First-principles data

* Co5Mn4 [I4/mmm, No. 139]: DFT (PBEsol) net magnetization 1.88 Bohr magnetons per atom
* CaMnO3 [Pm-3m]: PBEsol+SOC (remark: not the ground state) net magnetization 0.60 Bohr magnetons per atom
* Pd5VTe [P4/mmm, No. 123], +0.75% uniaxial strain along [001]: HSE06 hybrid DFT net magnetization 0.00 Bohr magnetons per atom
* SrCrO2 [P4/mmm], on the lattice of SrCuO2: v2-sregTM net magnetization 0.75 Bohr magnetons per atom
* CoMo4Ti5 [P4/mmm, No. 123]: r2SCAN meta-GGA net magnetization 0.01 Bohr magnetons per atom
* Al2NiIr2CrTi2 [P-4m2, No. 115], on the lattice of Ti2CrIr2NiGa2: DFT (PBEsol) net magnetization 0.13 Bohr magnetons per atom
* NiPt2Pd3Fe2 [Amm2, No. 38]: SOGGA net magnetization 0.97 Bohr magnetons per atom
* GaMnGe [P4/nmm, No. 129], +2% biaxial strain in the (001) plane: SOGGA net magnetization 0.56 Bohr magnetons per atom [measured: unstrained GaMnGe (Cu2Sb type, P4/nmm): saturation moment per atom = 0.553 μB]